Computed values

When SnNiP (P21/c) is calculated with DFT (r2SCAN), the calculated density is 6.88 g/cc, the formation energy with respect to competing phases is 33 meV/atom, the cohesive energy is 4.06 eV per atom and the N(EF) is 0.15 per eV per atom.
We ran DFT (r2SCAN) on Nb4GaB (P4/mcc) and found that its calculated density is 8.13 g/cc, its formation energy with respect to competing phases is 22 meV/atom, its cohesive energy is 6.26 eV per atom and its N(EF) is 0.63 per eV per atom.
When MnPd14Sb (P4/mmm) is calculated with DFT (r2SCAN), the calculated density is 11.38 g/cc, the formation energy with respect to competing phases is 11 meV/atom, the cohesive energy is 4.16 eV per atom and the N(EF) is 1.01 per eV per atom.
We ran r²SCAN+rVV10 on CrIn7As8S32 (C2) and found that its calculated density is 3.43 g/cc, its formation energy with respect to competing phases is 109 meV/atom and its cohesive energy is 3.32 eV per atom.
We ran r²SCAN+rVV10 on Sr2As (I4/mmm) and found that its calculated density is 4.29 g/cc, its formation energy with respect to competing phases is 87 meV/atom, its cohesive energy is 3.38 eV per atom and its N(EF) is 0.25 per eV per atom.
When In3PdBa4 (Pmm2) is calculated with DFT (r2SCAN), the calculated density is 5.30 g/cc, the formation energy with respect to competing phases is 51 meV/atom, the cohesive energy is 2.96 eV per atom and the N(EF) is 1.07 per eV per atom.
When RhCeSb (Pnma) is calculated with r²SCAN+rVV10, the calculated density is 9.09 g/cc, the formation energy with respect to competing phases is -40 meV/atom, the cohesive energy is 5.40 eV per atom and the N(EF) is 1.03 per eV per atom.
When IrSrBa (P21/m) is calculated with r²SCAN+rVV10, the calculated density is 5.78 g/cc, the formation energy with respect to competing phases is 43 meV/atom, the cohesive energy is 4.11 eV per atom and the N(EF) is 0.74 per eV per atom.